First-principles data

r²SCAN predicts that a Zn-for-Co substitution in tetragonal LaIrCoSi2 (space group I-4m2) (1 in 5) has a N(E) within ~0.4 eV of E_F of 0.507 states/eV per atom.